Calculated properties

LaAgZn2 (Fm-3m), neutral Zn vacancy, 32-atom cell | r2SCAN meta-GGA | mean radial displacement of the defect's first coordination shell (positive outward) -0.033 Å | maximum host-atom displacement 0.156 Å